DFT results

## HgNiO2 (No. 166), temperature: 300, grain: 50
Boltzmann equation in r2SCAN+U results
remark: without scattering by spins
κl,avg (300 K, phonon BTE, r2SCAN+U): 21.39 W/m·K
smallest principal value of the lattice thermal conductivity tensor at room temperature from the Boltzmann transport equation with r²SCAN+U: 17.26 W/m·K
ratio of maximum to minimum directional lattice thermal conductivity at room temperature from the Boltzmann transport equation with r2SCAN+U: 1.72
κl,avg at room temperature and grain size d = 50 nm from r²SCAN+U: 10.1 W/m·K

## MgNiO2 (R-3m), temperature: 300
Boltzmann equation in r2SCAN+U results
remark: without scattering by spins
κl,avg (300 K, phonon BTE, r2SCAN+U): 25.84 W/m·K
lowest directional κL at room temperature (r²SCAN+U): 22.7 W/m·K
ratio of maximum to minimum directional lattice thermal conductivity at room temperature from the Boltzmann transport equation with r2SCAN+U: 1.21